[ωB97M-V with measured sublimation enthalpies and rev-vdW-DF2's formation energy of the solid] the reaction MoBr4(g) + 12 SiH2Cl2(g) → MoSi2(s) + 8 SiHCl3(g) + 2 SiBr2(g) + 8 H2(g) (remark: this method missed its lab check): reaction enthalpy at 298 K = -2.55 eV
[rev-vdW-DF2] dissociation of adsorbed Si2H6 into adsorbed SiH3SiH2 and H on the F-covered, Si-terminated Mo3Si(110) surface (17.7 F nm⁻²), slab area 1.35 × 10⁻¹⁴ cm² per cell (remark: this method missed its lab check on clean surfaces' barriers; the surface itself rearranges; the layer rearranges into a higher form than its reference, and a lower one may exist; it binds differently on the clean surface): ETS(covered) − ETS(clean), both relative to the gas phase = 3.70 eV
[RPBE] isolated Au(ads) at step B (triangular microfacet) of Co(0001) (remark: the same calculation in r2SCAN+rVV10 missed its lab check on metal adatoms): atomic adsorption energy at the ascending step edge, relative to the free atom (negative if bound) = -2.951 eV
[r2SCAN+rVV10//rev-vdW-DF2] Al(CH3)F–Cl bond-breaking step Al(CH3)ClF* → Al(CH3)F* + Cl* on Al-terminated D023-ZrAl3(110) (remark: this method puts whole depositions too far uphill): reaction energy with each species adsorbed separately = 0.07 eV
[r²SCAN] a-InGaZnO4 obtained at a quenching rate of 3 K ps⁻¹, Ga atom (with a share of the trapped electrons; neighbours O at 1.88, 1.93 and 1.94 Å; nearest metal Zn at 2.40 Å; 1.53 Å from the defect) at an O vacancy with one H 3.6 Å away (charge -1; as H on metal; the missing O was bonded to 2 In and 1 Zn; the metals nearest to the vacant site are Zn at 1.4 Å, Ga at 1.5 Å, In at 2.4 Å, Zn at 2.9 Å and Zn at 3.5 Å) (remark: a learned potential made the glass; metals trap two of the electrons, and in HSE06 such forms are almost never as stable as charge +1): change in atomic-sphere s occupancy Δns (same atom, with the defect minus without) = 0.12
[GGA-PBEsol] isolated Hf(ads) at step B (triangular microfacet) of Ru(0001) (remark: the same calculation in r2SCAN+rVV10 missed its lab check on metal adatoms): atomic adsorption energy at the ascending step edge, relative to the free atom (negative if bound) = -8.415 eV
[r2SCAN+rVV10//rev-vdW-DF2] the reaction CO* → C* + O* on Si-terminated TaSi2(10-12) precovered with 5.9 O per nm², 1.53 nm² cell (remark: the same calculation in rev-vdW-DF2 missed its lab check on clean surfaces' barriers; the surface itself rearranges; the barrier may be too high, as the path starts above the reactants' lowest state): transition-state energy relative to the adsorbed reactant = 1.37 eV, reverse activation barrier from the separately adsorbed products = 3.25 eV
[r²SCAN] SiO2 on Si0.75Ge0.25(110) strained to Si, Si dangling bond (backed by three Si, a centre of the Pb family) near the interface, 0.9 Å into the Si0.75Ge0.25 from interface 1, total charge 0, reaction: Si• + NH3 → Si-NH2 + H (remark: one path at one site in one model; the bonds that change differ from those named; the released atom ends up bonded, not free; not checked against measurements): apparent reaction barrier measured from the isolated neutral dangling bond and gaseous NH3 = 0.74 eV
[RPBE ΔSCF on r2SCAN+rVV10 geometries] bare θ-TaN(0001), ending in Ta, C atom (in C2H6N; bonded to 3 H and N, and to Ta of the surface; one of 2 alike) of reacted SiMe2(NMe2)2 (split into C4H12NSi (on Ta) and C2H6N (on Ta)), at a coverage of 1.12/nm² (remark: not checked against measurements; the surface is metastable, as it has a lower form; other products may be lower): EB(C 1s) + Φ(adsorbate-free surface) − EB(C 1s, C bonded to 3 H and N in SiMe2(NMe2)2 gas) = -0.29 eV
[r²SCAN] Co substituting for Si at the (101) twin boundary in C54 TiSi2, 1.24 solute atoms per nm², with a the shortest axis and c the longest (remark: the functionals differ on the solute's moment): moment on the Co solute atom = 1.56 μB
[rev-vdW-DF2 on r2SCAN+rVV10 geometries] amorphous phase of As2Se3, one NO molecule, at the migration bottleneck of one glass model, centred 2.6 Å from the nearest atom before gas insertion, tightest contact 2.49 Å from guest N to host As (remark: not checked against measurements; a learned potential made the glass; the search can miss sites where the gas takes an electron or reacts; the gas only turns or shifts at the saddle; the barrier is only a lower bound for its path): gas permeation barrier, taken as the maximum insertion energy along the easiest path through the glass with respect to the free gas = 0.09 eV, bottleneck energy of the easiest diffusion path through the glass, relative to the most stable site = 0.47 eV
[dielectric-dependent r2SCAN hybrid on r2SCAN geometries] GaN (gallium nitride) [P6_3mc, no. 186], substitutional Be on the Ga site at a perfect basal ⟨a⟩ screw dislocation, Burgers vector 1/3⟨11-20⟩, line along ⟨11-20⟩, core structure: shuffle set, in the middle of a six-membered ring, one defect per 12.7 Å of line (remark: the same calculation in r2SCAN missed its lab check in Si): defect–dislocation interaction energy at defect charge q = -1, with attraction counted as positive = 0.86 eV